* TlIn₄I₅ [No. 166]: r2SCAN+rVV10 first-neighbor distance r(In–I) 3.44 angstrom, first-neighbor distance r(Tl–I) 3.47 angstrom
* K4NiF6 [R-3c]: r2SCAN+U first-neighbor distance r(Ni–F) 2.03 angstrom, first-neighbor distance r(K–F) 2.56 angstrom